First-principles data

orthorhombic Al3Cu3Ti2 (Pmmm) | DFT-r2SCAN | average DOS within approximately ±0.4 eV of the Fermi level: 0.685 states/eV per atom
orthorhombic AlIrRuMo5 (Pmm2) | r2SCAN+SOC | average DOS within approximately ±0.4 eV of the Fermi level: 0.590 states/eV per atom
rhombohedral Cu3Rh3S8 (R-3m), neutral Rh on the Cu site (Rh_Cu) (4-fold site), 28-atom cell | DFT-HSE06 | average DOS within approximately ±0.4 eV of the Fermi level: 0.376 states/eV per atom
hexagonal SnCrO2 (P63/mmc), neutral interstitial Cr (Cr_i), 32-atom cell | DFT-PBEsol | average DOS within approximately ±0.4 eV of the Fermi level: 0.230 states/eV per atom | spin polarization P close to the Fermi level: -1.15 % | cell spin magnetic moment: 26.37 μ_B | largest atomic spin magnetic moment: 2.615 μ_B
tetragonal PdPt14W (P4/mmm), neutral Pd on the Pt site (Pd_Pt) (site 3 of 5), 32-atom cell | DFT-r2SCAN | average DOS within approximately ±0.4 eV of the Fermi level: 1.162 states/eV per atom
tetragonal WTaN (P4/nmm) | DFT-HSE06 | average DOS within approximately ±0.4 eV of the Fermi level: 0.223 states/eV per atom
Ta3W3B4 (Cm), N substituting for B (site 1 of 3), 1 in 12 | DFT-PBEsol | average DOS within approximately ±0.4 eV of the Fermi level: 0.353 states/eV per atom
ZrTi2VN4 (F222), neutral H interstitial, 32-atom cell | DFT-PBEsol | average DOS within approximately ±0.4 eV of the Fermi level: 0.489 states/eV per atom | cell spin magnetic moment: 0.003 μ_B | largest atomic spin magnetic moment: 0.750 μ_B